Calculated properties

tetragonal ordered CsK0.5Rb0.5Te (P-4m2, tetragonal) | HSE03+SOC | c33: 19.12 GPa | c44: 3.78 GPa | Voigt-Reuss-Hill Poisson ratio ν_VRH: 0.326 | isotropic aggregate VP: 2.316 km s⁻¹ | polycrystalline shear wave velocity: 1.178 km s⁻¹ | ΘD (elastic): 103.3 K
Au2In2Sb (P-3m1) | DFT-PBEsol | lowest optical phonon frequency at Γ (imaginary shown as negative): 50.71 cm⁻¹
cubic ZrCoPtZn (F-43m, cubic) | MACE-MPA-0 (machine-learned potential) | formation energy: -0.54 eV per atom
Ga5N4As (R3m) | DFT-r2SCAN | formation energy: -0.36 eV per atom
monoclinic SnPb4S2Te3 (Cm, monoclinic) | DFT-r2SCAN | CBM effective mass: 0.20 m_e
orthorhombic HgInF5 (Cmcm, orthorhombic) | DFT-PBEsol | formation energy: -1.99 eV per atom
rhombohedral CaPdAgGa (R3m, rhombohedral) | DFT-r2SCAN | formation energy: -0.50 eV per atom
ScAg2Si2 (I4/mmm), on the lattice of EuAg2Si2 | DFT-PBEsol | mean nearest-neighbour (NN) spacing: 2.581 Å | average distance from the Sc site to its 16 nearest neighbors: 3.278 Å
tetragonal VNb3 (P4/mmm, tetragonal) | MACE-MPA-0 (machine-learned potential) | formation energy: 0.03 eV per atom
rhombohedral ordered AlAs0.2Sb0.8 (R3m, rhombohedral), (0001) in-plane biaxial strain of -2.4% | HSE03 | calculated band gap: 1.03 eV
cubic CaPdF6 (Fm-3m, cubic), (111) in-plane biaxial strain of +1% | DFT-PBEsol | calculated band gap: 2.00 eV
orthorhombic K2CuAuO4 (Amm2, orthorhombic) | DFT-PBEsol | formation energy: -0.93 eV per atom
tetragonal Ti3InGa2 (P4/mmm, tetragonal) | HISS | DOS within ~0.2 eV of EF: 0.365 states/eV per atom
ZrRh2Ag (P4/mmm) | PET-OMat-S (machine-learned potential) (remark: without LO-TO splitting) | highest optical phonon frequency at Γ: 204 cm⁻¹
tetragonal Ru2Co2PtNi (P4/mmm, tetragonal) | DFT (LDA) | net magnetic moment μ: 0.57 μB/atom
Sb4S5 (P21), at 3 GPa | HSE06+D3(BJ) | calculated band gap: 1.49 eV
defect zinc blende Si3P4, (110) in-plane biaxial strain of -1.5% | PBE0-1/3 | calculated band gap: 1.94 eV
cubic ordered Ge2.5Si0.5N4 (F-43m, cubic), under biaxial strain of +1.5% in the (111) plane, other dimensions fixed | DFT-r2SCAN | mean nearest-neighbour (NN) spacing: 1.898 Å | shortest center-to-vertex distance in the N coordination polyhedron: 1.817 Å | longest N bond length in the first coordination shell: 2.026 Å
rhombohedral Ga2Al3As4Bi (R3m, rhombohedral) | HISS | calculated band gap: 0.42 eV
cubic Ba3ZnO (Pm-3m, cubic), with the lattice vectors of Ca3ZnO | SevenNet-0 (machine-learned potential) (remark: without LO-TO splitting) | highest optical phonon frequency at Γ: 255 cm⁻¹
rhombohedral NiCo3GeSi3 (R3, rhombohedral) | PET-OMat-S (machine-learned potential) | lowest optical phonon frequency at Γ (imaginary shown as negative): 156.4 cm⁻¹
WNi3Pd (Cm) | SevenNet-0 (machine-learned potential) (remark: doubtful: it relaxed to a cell whose proportions differ from the given one's by over 8%) | Voigt–Reuss–Hill shear modulus: 59.13 GPa | VRH Young's modulus: 164.0 GPa | maximum zone-centre vibrational frequency of the computational cell: 242.6 cm⁻¹ | alloy formation enthalpy from the I4/m parent compounds WPd4 and WNi4: 14.99 meV per atom | Voigt-Reuss-Hill Poisson ratio ν_VRH: 0.387 | isotropic aggregate VP: 5.075 km s⁻¹
monoclinic Sr2GeO4 (P2_1/m, monoclinic) | DFT-HSE06 (remark: doubtful: it includes the strain energy of another functional's geometry) | formation energy: -2.51 eV per atom
tetragonal Ag5Cu (P4/mmm, tetragonal) | MS-PBEl | formation energy: 0.04 eV per atom